orthorhombic Cd3SiO (Imma) / HSE06 / mean density of states in a window of roughly ±0.2 eV centred on EF 0.110 states/eV per atom